Computed values

Task: estimate the rev-vdW-DF2 on r2SCAN+rVV10 geometries result for the reaction Si-C + NH3 → Si-NH2 + H-C of one molecule with one Si-C bond in hydrogenated amorphous silicon carbide (a-SiC:H, 42 at.% H, Si<sub>40</sub>C<sub>44</sub>H<sub>60</sub> cell) (one representative site: d(Si–C) = 1.91 Å, attacked Si neighbors 4 C, leaving C neighbors 1 H + 3 Si, ∠Si–C–X = 107°, 111°, 115° from this bond) (remark: not checked against measurements; the glass is a bond-switching model).
Answer: pre-reaction complex (PRC) formation energy from the free gas molecule and the empty glass host 1.98 eV

Task: estimate the r2SCAN on r2SCAN+rVV10 geometries result for the reaction Si-N + HF → Si-F + H-N of one molecule with one Si-N bond in amorphous Si2N2O (at one 1.75 Å bond picked for a low transition state, with the attacked Si bonded to 4 N, and the leaving N to 3 Si at angles of 115° and 154° to the bond) (remark: not checked against measurements; a learned potential made the glass).
Answer: pre-reaction complex (PRC) formation energy from the free gas molecule and the empty glass host -0.23 eV

Task: estimate the r2SCAN on r2SCAN+rVV10 geometries result for the reaction Si-CH3 + H2 → Si-H + CH4 of one molecule with one Si-CH3 bond in carbon-doped oxide (SiCOH) with two CH3 for every three Si (amorphous Si<sub>27</sub>C<sub>18</sub>O<sub>45</sub>H<sub>54</sub> model) (one typical bond, r = 1.84 Å, θ(Si–C–X) = 110°/110°/111°, nearest neighbors of attacked Si: 3 O and 1 C, of leaving C: 3 H and 1 Si) (remark: not checked against measurements; the glass is a bond-switching model).
Answer: pre-reaction complex (PRC) formation energy from the free gas molecule and the empty glass host -0.04 eV

Q: What does PBE0-D3(BJ) on r2SCAN+rVV10 geometries give for the reaction Si-N + HCl → Si-Cl + H-N of one molecule with one Si-N bond in a-SiCN:H (39 at.% H, Si<sub>36</sub>N<sub>22</sub>C<sub>28</sub>H<sub>54</sub>) (at one 1.77 Å bond picked for a low transition state, with the attacked Si bonded to 1 H, 1 N and 2 C, and the leaving N to 1 H and 2 Si at angles of 114° and 121° to the bond) (remark: not checked against measurements; the glass is a bond-switching model)?
A: The pre-reaction complex (PRC) formation energy from the free gas molecule and the empty glass host is -0.39 eV.

Task: estimate the PBE0-D3(BJ) on r2SCAN+rVV10 geometries result for the reaction Si-CH3 + H2 → Si-H + CH4 of one molecule with one Si-CH3 bond in Si<sub>22</sub>C<sub>22</sub>O<sub>33</sub>H<sub>66</sub> supercell representing low-k OSG (SiCOH) with one terminal methyl per Si (one typical bond, r = 1.84 Å, θ(Si–C–X) = 111°/111°/111°, nearest neighbors of attacked Si: 3 O and 1 C, of leaving C: 3 H and 1 Si) (remark: not checked against measurements; the glass is a bond-switching model).
Answer: pre-reaction complex (PRC) formation energy from the free gas molecule and the empty glass host -0.12 eV

Task: estimate the r2SCAN on r2SCAN+rVV10 geometries result for the reaction P-O + HF → P-F + H-O of one molecule with one P-O bond in phosphosilicate glass (P/Si molar ratio 0.125, simulated as Si<sub>32</sub>P<sub>4</sub>O<sub>74</sub>) (one bond selected for low E<sub>product</sub>, r = 1.59 Å, θ(P–O–P) = 132°, nearest neighbors of attacked P: 4 O, of leaving O: 2 P) (remark: not checked against measurements; the glass is a bond-switching model).
Answer: pre-reaction complex (PRC) formation energy from the free gas molecule and the empty glass host -0.59 eV

Q: What does r2SCAN+rVV10 give for the reaction P=O + HF → P(F)-OH of one molecule with one P=O bond in borophosphosilicate glass with three B and two P to 14 Si (modelled as Si28B6P4O75) (at one 1.45 Å bond picked as typical, with the attacked P bonded to O at 1.45, O at 1.54, O at 1.57 and O at 1.60 Å, and the double bond's O to 1 P) (remark: not checked against measurements; the glass is a bond-switching model)?
A: The pre-reaction complex (PRC) formation energy from the free gas molecule and the empty glass host is -0.29 eV.

Task: estimate the r2SCAN on r2SCAN+rVV10 geometries result for the reaction Si-O + NH3 → Si-NH2 + H-O of one molecule with one Si-O bond in bond-switching model of amorphous SiO<sub>2</sub> at normal density (single reaction site picked for a low TS: breaking bond 1.63 Å, first shell of attacked Si 4 O, first shell of leaving O 2 Si, angle at leaving atom 131°) (remark: not checked against measurements; the glass is a bond-switching model).
Answer: pre-reaction complex (PRC) formation energy from the free gas molecule and the empty glass host -0.33 eV

Q: What does r2SCAN on r2SCAN+rVV10 geometries give for the reaction Si-CH3 + HF → Si-F + CH4 of one molecule with one Si-CH3 bond in organosilica glass (SiCOH) with Si:CH3 = 3:1 (model composition Si<sub>30</sub>C<sub>10</sub>O<sub>55</sub>H<sub>30</sub>) (one typical bond, r = 1.83 Å, θ(Si–C–X) = 110°/111°/112°, nearest neighbors of attacked Si: 3 O and 1 C, of leaving C: 3 H and 1 Si) (remark: not checked against measurements; the glass is a bond-switching model)?
A: The pre-reaction complex (PRC) formation energy from the free gas molecule and the empty glass host is -0.35 eV.

Q: What does r2SCAN+rVV10 give for the reaction Hf-O + NH3 → Hf-NH2 + H-O of one molecule with one Hf-O bond in amorphous HfSiO4 (at one 2.16 Å bond picked as typical, with the attacked Hf bonded to 7 O, and the leaving O to 3 Hf at angles of 90° and 147° to the bond) (remark: not checked against measurements; a learned potential made the glass; other bonds change too; the search is unsure in glasses with a metal)?
A: The pre-reaction complex (PRC) formation energy from the free gas molecule and the empty glass host is -0.92 eV.

Task: estimate the r2SCAN on r2SCAN+rVV10 geometries result for the reaction Zn-O + H2O → Zn-OH + H-O of one molecule with one Zn-O bond in non-crystalline Zn<sub>2</sub>SiO<sub>4</sub> (at one 2.09 Å bond picked for a low product, with the attacked Zn bonded to 4 O, and the leaving O to 1 Si and 2 Zn at angles of 97° and 137° to the bond) (remark: not checked against measurements; a learned potential made the glass; the search is unsure in glasses with a metal).
Answer: pre-reaction complex (PRC) formation energy from the free gas molecule and the empty glass host -0.86 eV

Task: estimate the rev-vdW-DF2 on r2SCAN+rVV10 geometries result for the reaction B-N + NH3 → B-NH2 + H-N of one molecule with one B-N bond in Si<sub>28</sub>B<sub>24</sub>N<sub>54</sub>C<sub>8</sub>H<sub>10</sub> model of amorphous SiBCN with 8 at.% hydrogen (at a representative 1.58 Å B–N bond, attacked B coordinated by 3 N, leaving N by 3 B and 1 Si at 103°, 106° and 136° to the bond) (remark: not checked against measurements; the glass is a bond-switching model; other bonds change too; this glass's gap and easiest reactions may be those of defects).
Answer: pre-reaction complex (PRC) formation energy from the free gas molecule and the empty glass host -0.24 eV

Task: estimate the rev-vdW-DF2 on r2SCAN+rVV10 geometries result for the reaction Si-H + H2S → Si-SH + H2 of one molecule with one Si-H bond in Si<sub>44</sub>N<sub>62</sub>H<sub>26</sub> model of a-SiN:H with 20% hydrogen content (one representative scissile bond of 1.47 Å, first coordination shells: 1 H and 3 N around the attacked Si, 1 Si around the leaving H) (remark: not checked against measurements; the glass is a bond-switching model).
Answer: pre-reaction complex (PRC) formation energy from the free gas molecule and the empty glass host 0.41 eV

Q: What does r2SCAN+rVV10 give for the reaction Al-O + NH3 → Al-NH2 + H-O of one molecule with one Al-O bond in non-crystalline Zr<sub>2</sub>Al<sub>2</sub>O<sub>7</sub> (one scissile bond of 1.79 Å chosen for a low-energy product, 4 O around the attacked Al, 2 Al and 1 Zr around the leaving O at 112° and 135° to the scissile bond) (remark: not checked against measurements; a learned potential made the glass; other bonds change too; the search is unsure in glasses with a metal)?
A: The pre-reaction complex (PRC) formation energy from the free gas molecule and the empty glass host is 0.93 eV.

Q: What does r2SCAN+rVV10 give for the reaction Si-C + H2 → Si-H + H-C of one molecule with one Si-C bond in organosilicate glass (SiCOH) with 25% of the bridging O atoms replaced by CH<sub>2</sub> (Si<sub>32</sub>C<sub>16</sub>O<sub>48</sub>H<sub>32</sub> supercell) (attack at the Si of one SiO1C3 unit, 1.86 Å bond picked for low saddle-point energy, leaving C attached to 2 H and 2 Si at 99°, 107° and 132° to this bond) (remark: not checked against measurements; the glass is a bond-switching model)?
A: The pre-reaction complex (PRC) formation energy from the free gas molecule and the empty glass host is -0.01 eV.

Q: What does r2SCAN on r2SCAN+rVV10 geometries give for the reaction Si-O + HF → Si-F + H-O of one molecule with one Si-O bond in Si<sub>40</sub>O<sub>40</sub>N<sub>18</sub>C<sub>10</sub>H<sub>14</sub> model of amorphous SiOCN with 11 at.% hydrogen (one typical site, d(Si–O) = 1.66 Å, ∠Si–O–Si = 120°, attacked Si coordination 2 O + 1 N + 1 C, leaving O coordination 2 Si) (remark: not checked against measurements; the glass is a bond-switching model)?
A: The pre-reaction complex (PRC) formation energy from the free gas molecule and the empty glass host is -0.38 eV.

Q: What does rev-vdW-DF2 on r2SCAN+rVV10 geometries give for the reaction Si-OH + HF → Si-F + H2O of one molecule with one Si-OH bond in amorphous Si<sub>36</sub>O<sub>75</sub>H<sub>6</sub> cell representing SiO<sub>2</sub> with one OH per six silicon atoms (attack on the Si of one SiO4 unit, at a 1.6 Å bond selected for a low-lying product, leaving O attached to 1 H and 1 Si at an angle of 118°) (remark: not checked against measurements; the glass is a bond-switching model)?
A: The pre-reaction complex (PRC) formation energy from the free gas molecule and the empty glass host is -0.22 eV.

Q: What does r2SCAN on r2SCAN+rVV10 geometries give for the reaction Al-O + NH3 → Al-NH2 + H-O of one molecule with one Al-O bond in non-crystalline Al<sub>2</sub>O<sub>3</sub> (one scissile bond of 1.83 Å selected for a low-lying transition state, with 5 O around the target Al and 3 Al around the leaving O, whose other bonds are at 118° and 148° to it) (remark: not checked against measurements; a learned potential made the glass; other bonds change too; the search is unsure in glasses with a metal; includes a lasting rearrangement of the glass)?
A: The pre-reaction complex (PRC) formation energy from the free gas molecule and the empty glass host is -0.13 eV.

Q: What does rev-vdW-DF2 on r2SCAN+rVV10 geometries give for the reaction Si-O + H2O → Si-OH + H-O of one molecule with one Si-O bond in amorphous fluorinated silicon oxide (SiOF) with 7 at.% fluorine (simulation cell Si<sub>36</sub>F<sub>8</sub>O<sub>68</sub>) (at one 1.63 Å bond selected for low transition-state and product energies, attacked Si coordinated by 4 O, leaving O by 2 Si, Si–O–Si angle 123°) (remark: not checked against measurements; the glass is a bond-switching model)?
A: The pre-reaction complex (PRC) formation energy from the free gas molecule and the empty glass host is -0.28 eV.

Q: What does PBE0-D3(BJ) on r2SCAN+rVV10 geometries give for the reaction Ti-O + HF → Ti-F + H-O of one molecule with one Ti-O bond in non-crystalline TiO<sub>2</sub> (one bond selected for low E<sub>product</sub>, r = 1.79 Å, θ(Ti–O–Ti) = 138°, nearest neighbors of attacked Ti: 5 O, of leaving O: 2 Ti) (remark: not checked against measurements; a learned potential made the glass; other bonds change too; the search is unsure in glasses with a metal)?
A: The pre-reaction complex (PRC) formation energy from the free gas molecule and the empty glass host is -0.21 eV.

Q: What does r2SCAN+rVV10 give for the reaction Zn-O + H2O → Zn-OH + H-O of one molecule with one Zn-O bond in non-crystalline InGaZnO<sub>4</sub> (reaction at one typical 1.89 Å bond, where the attacked Zn has 4 O ligands and the departing O binds 2 Ga and 1 Zn at 114° and 128° to that bond) (remark: not checked against measurements; a learned potential made the glass; other bonds change too; the search is unsure in glasses with a metal)?
A: The pre-reaction complex (PRC) formation energy from the free gas molecule and the empty glass host is -0.15 eV.

Q: What does r2SCAN+rVV10 give for the reaction B-O + NH3 → B-NH2 + H-O of one molecule with one B-O bond in borosilicate glass with a 4:15 molar ratio of boron to silicon (model composition Si<sub>30</sub>B<sub>8</sub>O<sub>72</sub>) (at one 1.37 Å bond of the attacked BO3 unit, selected for low transition-state energy, the leaving O bridging 1 B and 1 Si at an angle of 124°) (remark: not checked against measurements; the glass is a bond-switching model)?
A: The pre-reaction complex (PRC) formation energy from the free gas molecule and the empty glass host is -1.06 eV.